Calculated properties

Crystal	Symmetry	System	Theory	Remark	Result	experimental value
SrMgZn2Ge2	-	thin film exposing the (11-20) face, with a thickness of about 9 Å, orientation given in the ordered crystal's own axes	PBEsol	-	mean density of states in a window of roughly ±0.2 eV centred on E_F 0.196 states/eV per atom	-
CdAlInO4	No. 74	-	r2SCAN	doubtful	directionally averaged hole effective mass (harmonic mean) 1.442 m_e	-
BaAuSn	No. 194	Pb replacing Sn, 1/8 substitution	PBEsol	-	energy of substitution 0.46 eV	-
Hf3NbV8	No. 8	-	PBEsol	doubtful: it relaxed to a cell whose proportions differ from the given one's by over 8%	mean density of states in a window of roughly ±0.4 eV centred on E_F 1.696 states/eV per atom	-
HfNbPtS6	No. 156	neutral Pt-on-S antisite (site 6 of 6), supercell of 36 atoms	r2SCAN+D3(BJ)	-	average outward displacement of the defect's nearest neighbors 0.044 Å; maximum host-atom displacement 0.117 Å	-
Ca6NiSb2	No. 189	As replacing Sb, 1/12 substitution	PBEsol	-	mean density of states in a window of roughly ±0.4 eV centred on E_F 0.596 states/eV per atom	-
HgZn2Se2Te	No. 156	-	r2SCAN+rVV10	-	average volume per atom 26.3 Å³ per atom	-
Hf4PdPtNi2Si4	No. 6	-	LAK	-	formation enthalpy -0.77 eV/atom	-
CrNi6Sb	P4/mmm	-	r2SCAN+rVV10	doubtful: the run may have ended in a false, metastable or unconverged electronic or spin state	mean density of states in a window of roughly ±0.4 eV centred on E_F 0.932 states/eV per atom; near-E_F spin polarization 14.30 %	-
Mg2Rh5CoB2	No. 127	-	optPBE-vdW	-	mean density of states in a window of roughly ±0.4 eV centred on E_F 0.582 states/eV per atom; near-E_F spin polarization -34.66 %; highest spin magnetic moment among all atomic sites 2.002 μ_B	-
ordered GaAs0.125Sb0.875	No. 3	neutral Sb vacancy (site 1 of 3), supercell of 32 atoms	r2SCAN	-	average outward displacement of the defect's nearest neighbors -0.551 Å; maximum host-atom displacement 0.749 Å	-
ZrTi2Pt3Si3 (11-20)	No. 156	film 6.3 angstroms in thickness	PBEsol	-	surface formation energy 2.24 J m⁻²	-
Tl2HgSe2	P21/c	neutral Se vacancy, 30-atom cell, from the pure elements	LDA	doubtful: it includes the strain energy of another functional's geometry	formation energy E_f 1.26 eV	-
TiS5	Cmcm	-	PBEsol+DMFT	-	highest long-lived on-site d-electron moment in the paramagnetic (PM) phase 0.000 μ_B; largest instantaneous d-shell magnetic moment 1.487 μ_B	-
Pt2ZnSi2 (110)	No. 12	film 4.1 angstroms in thickness	PBEsol	-	surface formation energy 1.51 J m⁻²	-
Cd4Hg2Se5Te	P3m1	neutral Hg vacancy (site 1 of 2), 48-atom cell, from the pure elements	PBEsol	doubtful	formation energy E_f 1.99 eV	-
MgCN2 (magnesium cyanamide)	No. 166	Er replacing Mg, 1/16 substitution	HSE06	-	cell spin magnetic moment 4 μ_B; highest spin magnetic moment among all atomic sites 3.151 μ_B	-
NbGaF6	No. 148	-	LDA	-	theoretical maximum gap around the Fermi energy 3.219 eV; theoretical occupied-unoccupied gap 3.219 eV	-
TaPt2SSe5	No. 8	2D sheet, 2L	rVV10	doubtful	vacuum work function 4.61 eV	-
Sc6BiO12	No. 148	neutral Bi self-interstitial, supercell of 38 atoms	r2SCAN	-	maximum host-atom displacement 1.528 Å	-
WAl (110)	No. 227	film 8.8 angstroms in thickness	r2SCAN+rVV10	doubtful: it includes the strain energy of another functional's geometry	surface formation energy 2.62 J m⁻²	-
Sr3Zn8Ga3	No. 2	neutral Ga vacancy (5-fold site), 28-atom cell, chemical potentials of the pure elements	r2SCAN	-	formation energy E_f 1.14 eV	-
Y6NiSi2	No. 189	-	optB86b-vdW	-	formation enthalpy -0.48 eV/atom	-
trirutile zinc tantalate	-	Na replacing Ta, 1/8 substitution	LDA	doubtful: the moment doesn't fit the electron count, so bands are partly filled on this k-mesh	theoretical maximum gap around the Fermi energy 2.770 eV; theoretical occupied-unoccupied gap 0.000 eV	undoped ZnTa2O6 (Pbcn): band gap 4.36 eV
Mg2HfFeRh4	No. 123	-	PBEsol+DMFT	-	highest long-lived on-site d-electron moment in the paramagnetic (PM) phase 2.976 μ_B; largest instantaneous d-shell magnetic moment 3.101 μ_B	-
Ti3NbCo4	No. 123	-	PET-OMat-S (machine-learned potential)	-	average volume per atom 13.4 Å³ per atom	-
Ra2TlTaO6 (110)	No. 225	film 9.0 angstroms in thickness	HSE12s	doubtful: it includes the strain energy of another functional's geometry	surface formation energy 1.11 J m⁻²	-
Sr2Ir3O8	No. 12	S replacing O (site 3 of 3), 1/16 substitution	r2SCAN	-	lattice parameter a 11.54 Å; unit-cell parameter b 6.367 Å; cell length c 5.475 Å; average distance from the impurity site to the 2 nearest atoms 2.268 Å; ΔV_atom/V_atom 2.648 %	-
delafossite PdCoO2	R-3m	Nb substituting for Pd, 1 in 7	TM	-	mean density of states in a window of roughly ±0.4 eV centred on E_F 0.307 states/eV per atom	-
Sr2MgBi2	No. 36	-	PET-MAD-S 1.6 (machine-learned potential)	-	Voigt–Reuss–Hill shear modulus 17.90 GPa; Hill Young's modulus E_H 43.87 GPa; VRH Poisson's ratio 0.226; aggregate compressional wave velocity V_P 2.984 km s⁻¹; S-wave velocity of the polycrystalline material 1.776 km s⁻¹; Debye temperature Θ_D from the average sound velocity 177.1 K	-
ordered Hf0.5Zr0.5Fe2	No. 216	-	PBEsol+DMFT	-	highest long-lived on-site d-electron moment in the paramagnetic (PM) phase 0.791 μ_B; largest instantaneous d-shell magnetic moment 1.961 μ_B	-
TiNb2Al9	No. 69	neutral Nb vacancy, 36-atom cell, chemical potentials of the pure elements	r2SCAN+D3(BJ)	-	formation energy E_f 3.10 eV	-